Computed values

Calculations on MgLaGa2 (P4/mmm) with r2SCAN (remark: doubtful) yield an average Fermi velocity of 6.413 10⁵ m/s.
With HSE06, we obtain for FrI2K2ORb (I4mm) a computed smallest valence-to-conduction band gap at the same k-point of 2.366 eV.
With B1WC, we obtain for NaScTe2 (P-3m1) a computed smallest valence-to-conduction band gap at the same k-point of 2.149 eV.
Calculations on ordered Ge0.25Si0.75 (P-6m2) with Tersoff (force field) yield a volume per atom of 20.6 A^3/atom.
With r2SCAN, we obtain for Be3CdS3Se (Pmm2) (-3% axial strain in the [100] direction) a volume per atom of 17.2 A^3/atom.
With MS0, we obtain for F5FrPb2 (I4/mmm) a heat of formation of -2.36 eV per atom.
With revPBE0, we obtain for C6Li2N6RuZn (Fm-3m) a computed smallest valence-to-conduction band gap at the same k-point of 5.009 eV.
Calculations on RbCaH2F (P4/mmm) (+1.6% uniaxial strain along [100], other dimensions held) with LDA yield a computed energy gap of 2.69 eV.